Relaxed structures from a DFT study of the etch step (*O)3SiF + CF3(g) → (*O)2SiF(CF3) + *O• (CF3• breaking the Si-O back bond, from the Si side) on α-cristobalite SiO2(101) with 4.9 F per nm²

They can include metastable forms, forms that only their symmetry keeps from distorting, and reference structures, such as a clean host or a free molecule. Many lattices were held, and may come from another functional. Learned potentials proposed many of the starting structures, and made any amorphous part.

A slab (1 C, 11 F, 8 H, 56 O and 32 Si atoms, net moment 1 μB), relaxed in r2SCAN+rVV10 with the first 40 atoms held:
108
Lattice="12.8567 0 0 -2.0524 12.6918 0 0 0 25" pbc="T T F"
H 7.08 2.814 6
H 3.353 5.987 6
H -0.375 9.16 6
H 8.755 12.333 6
H 1.73 0.184 6.474
H 10.859 3.357 6.474
H 7.132 6.53 6.474
H 3.405 9.703 6.474
O 5.86 1.102 7.332
O 2.133 4.275 7.332
O 11.262 7.448 7.332
O 7.535 10.621 7.332
Si 6.589 2.542 7.355
Si 2.862 5.715 7.355
Si -0.866 8.888 7.355
Si 8.264 12.061 7.355
Si 2.254 0.295 7.843
O 9.267 0.518 7.774
Si 11.383 3.467 7.843
O 5.539 3.691 7.774
Si 7.656 6.64 7.843
O 1.812 6.864 7.774
Si 3.929 9.813 7.843
O 10.941 10.037 7.774
O 0 2.816 7.898
O 9.129 5.989 7.898
O 5.402 9.162 7.898
O 1.675 12.335 7.898
Si 5.232 0.017 8.345
O 2.383 1.84 8.29
Si 1.505 3.19 8.345
O 11.512 5.013 8.29
Si 10.634 6.363 8.345
O 7.785 8.186 8.29
Si 6.907 9.536 8.345
O 4.058 11.358 8.29
O 7.806 2.577 8.414
O 4.078 5.75 8.414
O 0.351 8.923 8.414
O 9.481 12.096 8.414
Si 9.104 1.72 8.846
Si 5.377 4.892 8.846
Si 1.649 8.065 8.845
Si 10.779 11.238 8.845
O 10.409 2.673 8.868
O 6.681 5.847 8.867
O 2.954 9.02 8.867
O -0.773 12.193 8.867
O 5.263 0.644 9.835
O 1.533 3.819 9.834
O 10.668 6.999 9.831
O 6.938 10.162 9.834
O 8.897 1.134 10.335
O 5.173 4.3 10.332
O 1.444 7.472 10.331
O 10.573 10.643 10.33
Si 4.691 0.373 11.319
O 0.22 2.114 11.314
Si 0.967 3.548 11.32
O 9.355 5.279 11.281
Si 10.096 6.716 11.313
O 5.61 8.463 11.31
Si 6.367 9.892 11.319
O 1.887 11.634 11.308
O 3.652 1.539 11.719
O -0.076 4.711 11.721
O 9.049 7.874 11.72
O 5.33 11.063 11.713
Si 9.498 1.29 11.829
Si 5.774 4.46 11.827
Si 2.042 7.631 11.825
Si -1.686 10.8 11.824
O 10.966 0.624 11.904
O 7.246 3.804 11.903
O 3.509 6.965 11.908
O -0.217 10.136 11.905
O 5.915 6.015 12.24
O 2.19 9.187 12.236
O -1.541 12.355 12.237
Si 12.477 0.999 12.312
O 9.641 2.842 12.252
Si 8.757 4.185 12.303
Si 5.019 7.348 12.311
Si 1.293 10.519 12.309
O 5.896 0.402 12.395
O 2.176 3.585 12.387
O 11.298 6.749 12.389
O 7.572 9.918 12.392
O 8.507 0.515 12.837
Si 3.485 2.738 12.79
O 4.783 3.686 12.832
Si -0.245 5.909 12.792
O 1.048 6.865 12.833
Si 8.884 9.074 12.791
O 10.179 10.028 12.829
Si 5.16 12.253 12.791
F 8.83 4.8 13.749
F 12.525 1.568 13.778
F 5.068 7.923 13.775
F 1.342 11.094 13.773
F 3.28 2.139 14.224
F -0.441 5.31 14.228
F 8.688 8.476 14.227
F 4.964 11.629 14.219
F 7.024 2.968 14.906
C 6.859 1.711 15.3
F 5.684 1.54 15.868
F 7.844 1.327 16.087

A slab (1 C, 11 F, 8 H, 56 O and 32 Si atoms, net moment 1 μB), relaxed in r2SCAN+rVV10 with the first 40 atoms held:
108
Lattice="12.8567 0 0 -2.0524 12.6918 0 0 0 25" pbc="T T F"
H 7.08 2.814 6
H 3.353 5.987 6
H -0.375 9.16 6
H 8.755 12.333 6
H 1.73 0.184 6.474
H 10.859 3.357 6.474
H 7.132 6.53 6.474
H 3.405 9.703 6.474
O 5.86 1.102 7.332
O 2.133 4.275 7.332
O 11.262 7.448 7.332
O 7.535 10.621 7.332
Si 6.589 2.542 7.355
Si 2.862 5.715 7.355
Si -0.866 8.888 7.355
Si 8.264 12.061 7.355
Si 2.254 0.295 7.843
O 9.267 0.518 7.774
Si 11.383 3.467 7.843
O 5.539 3.691 7.774
Si 7.656 6.64 7.843
O 1.812 6.864 7.774
Si 3.929 9.813 7.843
O 10.941 10.037 7.774
O 0 2.816 7.898
O 9.129 5.989 7.898
O 5.402 9.162 7.898
O 1.675 12.335 7.898
Si 5.232 0.017 8.345
O 2.383 1.84 8.29
Si 1.505 3.19 8.345
O 11.512 5.013 8.29
Si 10.634 6.363 8.345
O 7.785 8.186 8.29
Si 6.907 9.536 8.345
O 4.058 11.358 8.29
O 7.806 2.577 8.414
O 4.078 5.75 8.414
O 0.351 8.923 8.414
O 9.481 12.096 8.414
Si 9.101 1.717 8.85
Si 5.377 4.892 8.845
Si 1.65 8.065 8.846
Si 10.781 11.239 8.846
O 10.407 2.672 8.866
O 6.679 5.851 8.867
O 2.956 9.018 8.866
O -0.772 12.194 8.866
O 5.27 0.644 9.836
O 1.523 3.825 9.831
O 10.646 7.003 9.831
O 6.981 10.131 9.844
O 8.887 1.122 10.334
O 5.174 4.302 10.33
O 1.446 7.481 10.335
O 10.587 10.652 10.335
Si 4.675 0.443 11.32
O 0.127 2.178 11.306
Si 0.914 3.59 11.307
O 9.243 5.381 11.323
Si 10.046 6.784 11.314
Si 6.358 9.905 11.314
O 5.59 8.494 11.416
O 5.281 11.152 11.36
O 1.918 11.687 11.387
O 3.583 1.601 11.621
O -0.107 4.786 11.67
O 9.038 7.992 11.684
Si 9.47 1.338 11.826
Si 5.742 4.465 11.837
Si 2.019 7.658 11.837
Si -1.689 10.858 11.833
O 10.92 0.642 11.949
O 7.208 3.799 11.947
O 3.481 6.982 11.949
O -0.217 10.208 11.951
O 9.65 2.914 12.15
O 5.892 6.021 12.244
O 2.177 9.215 12.235
O -1.556 12.424 12.206
Si 12.435 1.047 12.315
Si 8.722 4.218 12.31
O 5.829 0.623 12.433
O 2.102 3.608 12.399
O 11.245 6.795 12.394
Si 4.99 7.345 12.375
O 7.526 10.006 12.417
Si 1.303 10.558 12.355
Si 3.423 2.754 12.747
O 4.713 3.712 12.816
Si -0.29 5.954 12.772
O 0.998 6.917 12.836
Si 8.858 9.164 12.786
O 10.15 10.12 12.841
O 8.477 0.658 12.89
Si 7.028 0.235 13.419
F 12.511 1.608 13.782
F 8.813 4.748 13.787
F 1.364 11.089 13.835
F 4.933 11.391 13.805
F 5.035 7.865 13.857
F 3.243 2.088 14.155
F -0.484 5.316 14.19
F 8.665 8.528 14.205
F 6.768 2.536 14.802
C 6.759 1.196 15.042
F 5.584 0.908 15.634
F 7.736 0.954 15.941

A slab (1 C, 11 F, 8 H, 56 O and 32 Si atoms, net moment 1 μB), relaxed in r2SCAN+rVV10 with the first 40 atoms held:
108
Lattice="12.8567 0 0 -2.0524 12.6918 0 0 0 25" pbc="T T F"
H 7.08 2.814 6
H 3.353 5.987 6
H -0.375 9.16 6
H 8.755 12.333 6
H 1.73 0.184 6.474
H 10.859 3.357 6.474
H 7.132 6.53 6.474
H 3.405 9.703 6.474
O 5.86 1.102 7.332
O 2.133 4.275 7.332
O 11.262 7.448 7.332
O 7.535 10.621 7.332
Si 6.589 2.542 7.355
Si 2.862 5.715 7.355
Si -0.866 8.888 7.355
Si 8.264 12.061 7.355
Si 2.254 0.295 7.843
O 9.267 0.518 7.774
Si 11.383 3.467 7.843
O 5.539 3.691 7.774
Si 7.656 6.64 7.843
O 1.812 6.864 7.774
Si 3.929 9.813 7.843
O 10.941 10.037 7.774
O 0 2.816 7.898
O 9.129 5.989 7.898
O 5.402 9.162 7.898
O 1.675 12.335 7.898
Si 5.232 0.017 8.345
O 2.383 1.84 8.29
Si 1.505 3.19 8.345
O 11.512 5.013 8.29
Si 10.634 6.363 8.345
O 7.785 8.186 8.29
Si 6.907 9.536 8.345
O 4.058 11.358 8.29
O 7.806 2.577 8.414
O 4.078 5.75 8.414
O 0.351 8.923 8.414
O 9.481 12.096 8.414
Si 9.104 1.719 8.846
Si 5.377 4.892 8.847
Si 1.649 8.065 8.845
Si 10.779 11.238 8.845
O 10.409 2.673 8.867
O 6.681 5.847 8.867
O 2.954 9.02 8.867
O -0.773 12.193 8.867
O 5.262 0.644 9.835
O 1.533 3.819 9.833
O 10.666 6.996 9.832
O 6.941 10.162 9.834
O 8.896 1.132 10.335
O 5.175 4.299 10.333
O 1.442 7.471 10.33
O 10.572 10.643 10.33
Si 4.693 0.373 11.32
O 0.222 2.113 11.314
Si 0.968 3.548 11.319
O 9.354 5.277 11.29
Si 10.096 6.714 11.315
O 5.613 8.46 11.308
Si 6.368 9.889 11.317
O 1.888 11.634 11.311
O 3.653 1.538 11.723
O -0.076 4.71 11.721
O 9.05 7.874 11.721
O 5.328 11.059 11.708
Si 9.498 1.286 11.829
Si 5.774 4.458 11.828
Si 2.042 7.629 11.824
Si -1.685 10.799 11.824
O 10.967 0.623 11.901
O 7.244 3.8 11.909
O 3.509 6.963 11.903
O -0.216 10.136 11.903
O 5.915 6.014 12.239
O 2.19 9.185 12.233
O -1.54 12.354 12.238
Si 12.478 0.999 12.311
O 9.64 2.837 12.255
Si 8.756 4.18 12.309
Si 5.019 7.346 12.309
Si 1.294 10.517 12.309
O 5.9 0.402 12.393
O 2.177 3.586 12.386
O 11.299 6.748 12.39
O 7.572 9.918 12.392
O 8.511 0.505 12.835
Si 3.484 2.738 12.792
O 4.783 3.685 12.835
Si -0.244 5.908 12.793
O 1.049 6.863 12.832
Si 8.885 9.074 12.792
O 10.18 10.027 12.83
Si 5.16 12.248 12.787
F 12.524 1.569 13.776
F 8.826 4.788 13.758
F 5.065 7.921 13.773
F 1.342 11.088 13.775
F 3.275 2.14 14.225
F -0.441 5.309 14.228
F 8.688 8.478 14.228
F 4.96 11.62 14.213
F 7.017 2.93 14.962
C 6.859 1.657 15.299
F 5.669 1.445 15.822
F 7.823 1.253 16.101

A slab (1 C, 11 F, 8 H, 56 O and 32 Si atoms, net moment 1 μB), relaxed in r2SCAN+rVV10 with the first 40 atoms held:
108
Lattice="12.8567 0 0 -2.0524 12.6918 0 0 0 25" pbc="T T F"
H 7.08 2.814 6
H 3.353 5.987 6
H -0.375 9.16 6
H 8.755 12.333 6
H 1.73 0.184 6.474
H 10.859 3.357 6.474
H 7.132 6.53 6.474
H 3.405 9.703 6.474
O 5.86 1.102 7.332
O 2.133 4.275 7.332
O 11.262 7.448 7.332
O 7.535 10.621 7.332
Si 6.589 2.542 7.355
Si 2.862 5.715 7.355
Si -0.866 8.888 7.355
Si 8.264 12.061 7.355
Si 2.254 0.295 7.843
O 9.267 0.518 7.774
Si 11.383 3.467 7.843
O 5.539 3.691 7.774
Si 7.656 6.64 7.843
O 1.812 6.864 7.774
Si 3.929 9.813 7.843
O 10.941 10.037 7.774
O 0 2.816 7.898
O 9.129 5.989 7.898
O 5.402 9.162 7.898
O 1.675 12.335 7.898
Si 5.232 0.017 8.345
O 2.383 1.84 8.29
Si 1.505 3.19 8.345
O 11.512 5.013 8.29
Si 10.634 6.363 8.345
O 7.785 8.186 8.29
Si 6.907 9.536 8.345
O 4.058 11.358 8.29
O 7.806 2.577 8.414
O 4.078 5.75 8.414
O 0.351 8.923 8.414
O 9.481 12.096 8.414
Si 9.104 1.72 8.845
Si 5.377 4.892 8.845
Si 1.65 8.065 8.846
Si 10.779 11.238 8.845
O 10.409 2.674 8.868
O 6.681 5.847 8.868
O 2.954 9.02 8.868
O -0.773 12.193 8.867
O 5.261 0.646 9.835
O 1.539 3.823 9.832
O 10.66 6.982 9.838
O 6.934 10.167 9.834
O 8.898 1.125 10.328
O 5.176 4.296 10.33
O 1.446 7.469 10.33
O 10.577 10.641 10.329
Si 4.716 0.364 11.327
O 0.253 2.097 11.305
Si 0.982 3.539 11.319
O 9.372 5.261 11.329
Si 10.107 6.7 11.328
O 5.646 8.435 11.299
Si 6.378 9.875 11.321
O 1.926 11.618 11.322
O 3.665 1.515 11.747
O -0.069 4.689 11.733
O 9.06 7.857 11.738
O 5.316 11.014 11.744
Si 9.519 1.26 11.816
Si 5.786 4.447 11.821
Si 2.058 7.615 11.821
Si -1.668 10.789 11.82
O 10.995 0.611 11.861
O 7.252 3.779 11.895
O 3.528 6.953 11.883
O -0.196 10.129 11.884
O 5.932 5.998 12.244
O 2.203 9.168 12.244
O -1.518 12.342 12.241
Si 12.498 0.986 12.297
O 9.648 2.808 12.257
Si 8.761 4.147 12.322
Si 5.036 7.331 12.301
Si 1.311 10.503 12.309
O 5.939 0.41 12.381
O 2.193 3.577 12.384
O 11.324 6.746 12.388
O 7.593 9.915 12.382
O 8.559 0.446 12.815
Si 3.498 2.729 12.797
O 4.797 3.675 12.829
Si -0.228 5.896 12.797
O 1.075 6.838 12.831
Si 8.9 9.069 12.795
O 10.202 10.013 12.827
Si 5.18 12.234 12.796
F 12.523 1.56 13.762
F 8.795 4.722 13.786
F 5.071 7.912 13.763
F 1.341 11.072 13.776
F 3.29 2.155 14.243
F -0.431 5.307 14.236
F 8.697 8.488 14.237
F 4.961 11.67 14.242
F 7.392 2.142 14.822
C 6.17 2.392 15.284
F 6.052 3.658 15.634
F 5.861 1.583 16.274

A slab (1 C, 11 F, 8 H, 56 O and 32 Si atoms, net moment 1 μB), relaxed in r2SCAN+rVV10 with the first 40 atoms held:
108
Lattice="12.8567 0 0 -2.0524 12.6918 0 0 0 25" pbc="T T F"
H 7.08 2.814 6
H 3.353 5.987 6
H -0.375 9.16 6
H 8.755 12.333 6
H 1.73 0.184 6.474
H 10.859 3.357 6.474
H 7.132 6.53 6.474
H 3.405 9.703 6.474
O 5.86 1.102 7.332
O 2.133 4.275 7.332
O 11.262 7.448 7.332
O 7.535 10.621 7.332
Si 6.589 2.542 7.355
Si 2.862 5.715 7.355
Si -0.866 8.888 7.355
Si 8.264 12.061 7.355
Si 2.254 0.294 7.843
O 9.266 0.518 7.774
Si 11.383 3.467 7.843
O 5.539 3.691 7.774
Si 7.656 6.64 7.843
O 1.812 6.864 7.774
Si 3.929 9.813 7.843
O 10.942 10.037 7.774
O 0 2.816 7.898
O 9.129 5.989 7.898
O 5.402 9.162 7.898
O 1.675 12.335 7.898
Si 5.232 0.017 8.345
O 2.383 1.84 8.29
Si 1.505 3.19 8.345
O 11.512 5.013 8.29
Si 10.634 6.363 8.345
O 7.785 8.186 8.29
Si 6.907 9.536 8.345
O 4.058 11.358 8.29
O 7.806 2.577 8.414
O 4.078 5.75 8.414
O 0.351 8.923 8.414
O 9.48 12.096 8.414
Si 5.377 4.892 8.847
Si 1.65 8.065 8.847
Si 10.781 11.239 8.847
Si 9.102 1.717 8.85
O 10.407 2.671 8.866
O 6.679 5.85 8.867
O 2.956 9.018 8.866
O -0.773 12.194 8.867
O 5.272 0.644 9.837
O 1.525 3.828 9.829
O 10.645 7.003 9.831
O 6.979 10.136 9.843
O 8.888 1.122 10.334
O 5.173 4.304 10.333
O 1.446 7.479 10.334
O 10.588 10.651 10.336
Si 4.682 0.439 11.322
O 0.143 2.174 11.306
Si 0.923 3.59 11.306
O 9.256 5.375 11.328
Si 10.052 6.782 11.316
Si 6.361 9.899 11.313
O 5.606 8.48 11.409
O 5.279 11.141 11.358
O 1.922 11.683 11.387
O 3.589 1.594 11.628
O -0.102 4.781 11.673
O 9.041 7.987 11.69
Si 9.477 1.331 11.825
Si 5.746 4.459 11.839
Si 2.025 7.655 11.835
Si -1.685 10.856 11.833
O 10.931 0.641 11.937
O 7.215 3.796 11.939
O 3.488 6.98 11.941
O -0.214 10.203 11.949
O 9.651 2.905 12.16
O 2.181 9.211 12.234
O -1.549 12.42 12.206
Si 12.444 1.045 12.311
Si 8.726 4.213 12.312
O 5.892 6.013 12.258
O 5.84 0.616 12.432
O 2.116 3.613 12.393
O 11.255 6.797 12.391
Si 4.995 7.34 12.373
O 7.528 10.004 12.416
Si 1.306 10.554 12.354
Si 3.428 2.75 12.75
O 4.727 3.697 12.822
Si -0.283 5.952 12.773
O 1.007 6.91 12.836
Si 8.86 9.162 12.788
O 10.152 10.119 12.84
O 8.493 0.633 12.886
Si 7.041 0.213 13.411
F 12.513 1.607 13.779
F 8.809 4.745 13.788
F 1.368 11.085 13.833
F 4.933 11.367 13.787
F 5.034 7.872 13.85
F 3.234 2.09 14.159
F -0.482 5.316 14.191
F 8.666 8.532 14.21
F 6.902 2.501 14.826
C 6.79 1.161 15.043
F 5.583 0.949 15.599
F 7.723 0.835 15.963

A slab (1 C, 11 F, 8 H, 56 O and 32 Si atoms, net moment 1 μB), relaxed in r2SCAN+rVV10 with the first 40 atoms held:
108
Lattice="12.8567 0 0 -2.0524 12.6918 0 0 0 25" pbc="T T F"
H 7.08 2.814 6
H 3.353 5.987 6
H -0.375 9.16 6
H 8.755 12.333 6
H 1.73 0.184 6.474
H 10.859 3.357 6.474
H 7.132 6.53 6.474
H 3.405 9.703 6.474
O 5.86 1.102 7.332
O 2.133 4.275 7.332
O 11.262 7.448 7.332
O 7.535 10.621 7.332
Si 6.589 2.542 7.355
Si 2.862 5.715 7.355
Si -0.866 8.888 7.355
Si 8.264 12.061 7.355
Si 2.254 0.295 7.843
O 9.267 0.518 7.774
Si 11.383 3.467 7.843
O 5.539 3.691 7.774
Si 7.656 6.64 7.843
O 1.812 6.864 7.774
Si 3.929 9.813 7.843
O 10.941 10.037 7.774
O 0 2.816 7.898
O 9.129 5.989 7.898
O 5.402 9.162 7.898
O 1.675 12.335 7.898
Si 5.232 0.017 8.345
O 2.383 1.84 8.29
Si 1.505 3.19 8.345
O 11.512 5.013 8.29
Si 10.634 6.363 8.345
O 7.785 8.186 8.29
Si 6.907 9.536 8.345
O 4.058 11.358 8.29
O 7.806 2.577 8.414
O 4.078 5.75 8.414
O 0.351 8.923 8.414
O 9.481 12.096 8.414
Si 9.102 1.718 8.848
Si 5.377 4.892 8.844
Si 1.65 8.065 8.847
Si 10.781 11.239 8.846
O 10.407 2.673 8.866
O 6.678 5.851 8.867
O 2.956 9.018 8.866
O -0.772 12.194 8.867
O 5.266 0.644 9.836
O 1.525 3.826 9.831
O 10.648 7.006 9.829
O 6.971 10.129 9.847
O 8.894 1.12 10.332
O 5.179 4.287 10.324
O 1.452 7.471 10.332
O 10.586 10.654 10.335
Si 4.673 0.457 11.321
O 0.13 2.18 11.306
Si 0.915 3.593 11.306
O 9.22 5.4 11.312
Si 10.04 6.793 11.309
Si 6.347 9.906 11.318
O 5.579 8.496 11.437
O 5.252 11.136 11.406
O 1.932 11.696 11.417
O 3.566 1.607 11.607
O -0.109 4.787 11.665
O 9.039 8.006 11.677
Si 9.481 1.356 11.82
Si 5.745 4.455 11.829
Si 2.018 7.653 11.837
Si -1.685 10.861 11.831
O -0.213 10.214 11.941
O 10.923 0.65 11.959
O 7.212 3.784 11.955
O 3.479 6.975 11.963
O 9.671 2.937 12.119
O 5.898 6.014 12.22
O 2.172 9.21 12.225
O -1.552 12.427 12.203
Si 12.442 1.051 12.318
Si 8.726 4.226 12.296
O 5.824 0.675 12.425
O 2.101 3.616 12.402
O 11.234 6.788 12.395
Si 4.991 7.331 12.384
O 7.526 10.014 12.411
Si 1.306 10.556 12.363
Si 3.42 2.755 12.74
O 4.717 3.706 12.813
Si -0.296 5.953 12.769
O 0.989 6.918 12.834
Si 8.858 9.175 12.782
O 10.153 10.126 12.841
O 8.473 0.702 12.886
Si 7.002 0.559 13.498
F 4.363 10.574 13.652
F 12.525 1.614 13.784
F 8.822 4.744 13.778
F 5.054 7.802 13.88
F 1.346 11.065 13.851
F 3.248 2.081 14.146
F -0.487 5.31 14.186
F 8.663 8.533 14.198
C 4.811 11.596 14.454
F 6.801 1.693 14.572
F 5.989 11.188 14.962
F 3.936 11.685 15.468
